Computed values

Ru(0001) (bare) versus the hydroxylated monoclinic ZrO2(-111) surface (4.5 bridging OH groups per nm²), initial uptake of tricarbonyl(trimethylenemethane)ruthenium after the inhibitor bis(dimethylamino)dimethylsilane (100 Pa; a full layer wherever it stays), precursor at 10 Pa by transition-state theory on r2SCAN+rVV10 (no better than guessing on published processes) (remark: this method missed its lab check on sticking probabilities; first steps on ideal surfaces, not a film's selectivity; this approach missed its lab check on selectivity; uptake on Ru(0001) may be too high; uptake on ZrO2 may be too low) → log10 of the uptake rate on Ru(0001) over that on ZrO2 (150 °C) 43.5, log10 of the uptake rate on Ru(0001) over that on ZrO2 (250 °C) 35.0